Calculated properties

Q: What does DFT-r2SCAN give for Cu2In3Ge (P-4m2)?
A: The net magnetic moment μ is 0.0 μB per atom.

Task: estimate the r2SCAN+rVV10 result for monoclinic (B3P4H16)(BF4) (#8).
Answer: net magnetic moment μ 0.0 μB per atom

Q: What does DFT-r2SCAN give for tetragonal Ti3Rh5B2 (#127) (remark: the magnetic order is undecided)?
A: The net magnetic moment μ is 0.0 μB per atom.

Q: What does r2SCAN+rVV10 give for hexagonal HfTaAs2 (#187) (remark: the magnetic order is undecided)?
A: The net magnetic moment μ is 0.2 μB per atom.

Task: estimate the DFT-r2SCAN result for monoclinic K3TaNb2O6(BO3)2 (#8).
Answer: net magnetic moment μ 0.0 μB per atom

Q: What does DFT-r2SCAN give for orthorhombic YGa (#63)?
A: The net magnetic moment μ is 0.1 μB per atom.

Task: estimate the DFT-r2SCAN result for tetragonal BeAl2CSe2 (#119).
Answer: net magnetic moment μ 0.0 μB per atom

Q: What does DFT-r2SCAN give for Bi7Ga2O11 (Aem2)?
A: The net magnetic moment μ is 0.0 μB per atom.